DFT results

When triclinic C27H29NO6S in #1 is calculated with r²SCAN with spin–orbit coupling, the spin splitting of the valence band is 0.00 meV and the conduction band spin-splitting energy is 0.00 meV.
When tetragonal RhCoSrAs2 in #119 is calculated with DFT (r2SCAN), the As NQCC (absolute value) is 20.8 MHz and the highest zero-field quadrupole resonance frequency of the As nuclei is 10.4 MHz.